formula & symmetry & method & net magnetic moment [μB per atom] \\
\hline
tetragonal Ag$_{2}$ZnI$_{4}$ & I$\bar{4}$2m & r2SCAN & 0.00 \\
rhombohedral Ba$_{2}$PBr & R$\bar{3}$m & r2SCAN+rVV10 & 0.00 \\